Calculated properties

Ag1 La1 Sn1 (I4/mmm) by r²SCAN -> formation energy -0.54 eV/atom